Simulation summary

| Compound | System | Theory | Remark | Result |
|---|---|---|---|---|
| bare monoclinic HfO2 (-111) slab | band of the rock of CH3 bonded to Si (mixed with the antisymmetric Si-C stretch of CH3 bonded to Si; the 2nd highest in wavenumber of 3 such; 2 modes per cell) at the reacting site after the step SiMe3Cl → SiMe3* + Cl*, 1.3 nm² per periodic cell | r2SCAN+rVV10 | not checked against measurements; the product may have lower forms | integrated IR absorption intensity per cell, polarised along the surface normal 0.8 km/mol |
| OH-terminated α-cristobalite SiO2(101) with 4.9 single Si-OH groups per nm² | band of the bend of CH bonded to two C and Ru (the 2nd highest in wavenumber of 5 such; one mode per cell) at the reacting site before the step O-Ru(C5H5)* + H2O → O-Ru(OH)* + CpH (earlier: RuCp2 binds at O-H and loses Cp as CpH), 1.6 nm² per periodic cell | PBEsol | not checked against measurements; rough, from few k-points | per-cell infrared absorption intensity summed over x and y in the surface plane 0.1 km/mol |
| amorphous InGaZnO4 surface carrying 6.9 × 10¹⁴ OH/cm² | band of the bend of OH bonded to two Zn (mixed with the bend of OH bonded to Ga; the higher in wavenumber of 2 such; one mode per cell) at the reacting site before the step O-H* + O-AlMe2* → (O)2AlMe* + CH4 (earlier: AlMe3 monomer binds at O-H and loses Me as CH4), 1.2 nm² per periodic cell | PBEsol | not checked against measurements; one small patch, and a learned potential made the glass; rough, from few k-points | per-cell infrared absorption intensity summed over x and y in the surface plane 57 km/mol |
| clean Ir(111) | band of the Ir-C stretch of CH2 bonded to C and Ir (one mode per cell) at the reacting site before the step ZnEt* → Zn* + Et* (earlier: ZnEt2 dissociates at its bond to Et), 1.0 nm² per periodic cell | r2SCAN+rVV10 | not checked against measurements; noisy force constants | integrated IR absorption intensity per cell, polarised along the surface normal 0.2 km/mol |